- rhombohedral scandium plutonium selenide (ScPuSe₂) (R3̄m): r²SCAN selenium 4p band centre (filled states only, Fermi level at zero) -4.80 eV
- LaAcNi2Sb2 (P-3m1): r²SCAN actinium 5f band centre (filled states only, Fermi level at zero) -2.81 eV, Ni 3d orbital occupancy per atom 9.0, nickel 3d band centre (filled states only, Fermi level at zero) -1.49 eV, Sb 5s orbital occupancy per atom 1.4, antimony 5s band centre (filled states only, Fermi level at zero) -9.75 eV, Sb 5p orbital occupancy per atom 3.7
- hexagonal Dy₅Ge₃C (P6₃/mcm): r²SCAN carbon 2p band centre (filled states only, Fermi level at zero) -1.69 eV
- hexagonal yttrium bismuth arsenide (Y₄BiAs₃) (P6₃/mmc): r2SCAN+rVV10 arsenic 4s band centre (filled states only, Fermi level at zero) -10.72 eV, As 4p orbital occupancy per atom 4.0, arsenic 4p band centre (filled states only, Fermi level at zero) -2.66 eV
- trigonal SnGeAsP (P3m1): r2SCAN+rVV10 phosphorus 3p band centre (filled states only, Fermi level at zero) -4.01 eV
- monoclinic barium cerium beryllium selenide (BaCeBeSe₄) (P2₁/m): r2SCAN+rVV10 selenium 4p band centre (filled states only, Fermi level at zero) -2.71 eV
- orthorhombic La-Mg-Bi compound La₂MgBi₅ (Cmmm): r2SCAN+rVV10 bismuth 6p band centre (filled states only, Fermi level at zero) -2.61 eV
- orthorhombic gallium vanadium sulfide (GaV₂S₄) (Imm2): r²SCAN sulfur 3p band centre (filled states only, Fermi level at zero) -3.83 eV
- hexagonal ytterbium copper antimonide (YbCuSb) (P6₃/mmc): r²SCAN antimony 5s band centre (filled states only, Fermi level at zero) -10.48 eV, Sb 5p orbital occupancy per atom 3.9, antimony 5p band centre (filled states only, Fermi level at zero) -3.52 eV
- orthorhombic cesium cerium sulfide (CsCe₂S₆) (Amm2): r2SCAN+rVV10 sulfur 3p band centre (filled states only, Fermi level at zero) -3.18 eV
- La5Ge2Bi2 (Cmce): r2SCAN+rVV10 germanium 4p band centre (filled states only, Fermi level at zero) -1.73 eV, Bi 6s orbital occupancy per atom 1.6, bismuth 6s band centre (filled states only, Fermi level at zero) -10.79 eV, Bi 6p orbital occupancy per atom 3.7, bismuth 6p band centre (filled states only, Fermi level at zero) -2.33 eV
- tetragonal uranium nickel arsenide (UNiAs₂) (P4/nmm): r²SCAN arsenic 4s band centre (filled states only, Fermi level at zero) -11.22 eV, As 4p orbital occupancy per atom 3.4, arsenic 4p band centre (filled states only, Fermi level at zero) -3.56 eV
- monoclinic La₄RhPTe₂ (P2/m): r2SCAN+rVV10 phosphorus 3p band centre (filled states only, Fermi level at zero) -2.62 eV, Te 5s orbital occupancy per atom 1.6, tellurium 5s band centre (filled states only, Fermi level at zero) -11.71 eV, Te 5p orbital occupancy per atom 4.4, tellurium 5p band centre (filled states only, Fermi level at zero) -3.41 eV
- monoclinic Y₄As₂TeSe (P2/m): r2SCAN+rVV10 tellurium 5s band centre (filled states only, Fermi level at zero) -12.74 eV, Te 5p orbital occupancy per atom 4.5, tellurium 5p band centre (filled states only, Fermi level at zero) -4.34 eV, Se 4p orbital occupancy per atom 4.7, selenium 4p band centre (filled states only, Fermi level at zero) -4.64 eV
- orthorhombic yttrium bismuth antimonide (Y₃BiSb₂) (Immm): r2SCAN+rVV10 antimony 5s band centre (filled states only, Fermi level at zero) -9.20 eV, Sb 5p orbital occupancy per atom 3.9, antimony 5p band centre (filled states only, Fermi level at zero) -2.34 eV
- tetragonal Cm₄SiS₃ (I4/mmm): r²SCAN sulfur 3p band centre (filled states only, Fermi level at zero) -4.87 eV
- PtSbSe4 (C2/m): r2SCAN+rVV10 selenium 4p band centre (filled states only, Fermi level at zero) -3.64 eV
- orthorhombic rubidium nickel plutonium sulfide (RbNiPu₂S₄) (Cmcm): r²SCAN plutonium 5f band centre (filled states only, Fermi level at zero) -0.90 eV, S 3p orbital occupancy per atom 4.6, sulfur 3p band centre (filled states only, Fermi level at zero) -3.63 eV
- RbGdCuSe3 (Cmcm): r2SCAN+rVV10 copper 3d band centre (filled states only, Fermi level at zero) -2.25 eV, Se 4p orbital occupancy per atom 4.8, selenium 4p band centre (filled states only, Fermi level at zero) -1.99 eV
- rhombohedral strontium gallium arsenide (SrGa₂As₂) (R3̄m): r2SCAN+rVV10 arsenic 4p band centre (filled states only, Fermi level at zero) -3.55 eV
- monoclinic Y₃Te₂Se (C2/m): r2SCAN+rVV10 selenium 4p band centre (filled states only, Fermi level at zero) -5.42 eV
- cubic copper tin sulfide (CuSn₂S₄) (Fd3̄m): r²SCAN sulfur 3p band centre (filled states only, Fermi level at zero) -4.24 eV
- hexagonal lanthanum nickel arsenide (LaNiAs) (P6̄m2): r²SCAN arsenic 4s band centre (filled states only, Fermi level at zero) -11.23 eV, As 4p orbital occupancy per atom 3.8, arsenic 4p band centre (filled states only, Fermi level at zero) -3.40 eV
- orthorhombic barium copper americium selenide (BaCuAmSe₃) (Cmcm): r2SCAN+rVV10 americium 5f band centre (filled states only, Fermi level at zero) -0.73 eV, Se 4p orbital occupancy per atom 4.8, selenium 4p band centre (filled states only, Fermi level at zero) -2.78 eV
- monoclinic thallium cadmium bromide (Tl₃CdBr₆) (P2₁/c): r2SCAN+rVV10 bromine 4p band centre (filled states only, Fermi level at zero) -2.34 eV
- monoclinic Y₅Te₅Se₂ (C2/m): r2SCAN+rVV10 selenium 4p band centre (filled states only, Fermi level at zero) -4.09 eV
- CoGaRhS4 (P4122): r²SCAN rhodium 4d band centre (filled states only, Fermi level at zero) -3.45 eV, S 3p orbital occupancy per atom 4.5, sulfur 3p band centre (filled states only, Fermi level at zero) -4.59 eV
- La6Sb3TeSe2 (C2/m): r2SCAN+rVV10 antimony 5p band centre (filled states only, Fermi level at zero) -2.39 eV, Te 5s orbital occupancy per atom 1.6, tellurium 5s band centre (filled states only, Fermi level at zero) -12.12 eV, Te 5p orbital occupancy per atom 4.4, tellurium 5p band centre (filled states only, Fermi level at zero) -3.91 eV, Se 4p orbital occupancy per atom 4.5
- La2Y3S4 (C2/m): r²SCAN sulfur 3p band centre (filled states only, Fermi level at zero) -5.15 eV
- tetragonal In₂SbTe (P4/mmm): r2SCAN+rVV10 antimony 5p band centre (filled states only, Fermi level at zero) -2.51 eV, Te 5s orbital occupancy per atom 1.7, tellurium 5s band centre (filled states only, Fermi level at zero) -11.51 eV, Te 5p orbital occupancy per atom 4.3, tellurium 5p band centre (filled states only, Fermi level at zero) -3.18 eV
- orthorhombic Ba-In-Bi compound Ba₄In₅Bi₆ (Cmc2₁): r2SCAN+rVV10 bismuth 6s band centre (filled states only, Fermi level at zero) -10.98 eV, Bi 6p orbital occupancy per atom 3.8, bismuth 6p band centre (filled states only, Fermi level at zero) -2.51 eV
- orthorhombic barium yttrium nickel selenide (BaYNiSe₃) (Cmcm): r2SCAN+rVV10 selenium 4p band centre (filled states only, Fermi level at zero) -3.46 eV